{"formula": "LiNi3H4", "sg": "#221", "xc": "PET-OMAD-S (machine-learned potential)", "bulk modulus [GPa]": 178}
{"formula": "AuAg2Ga", "sg": "#187", "xc": "PET-OMat-S (machine-learned potential)", "bulk modulus [GPa]": 87}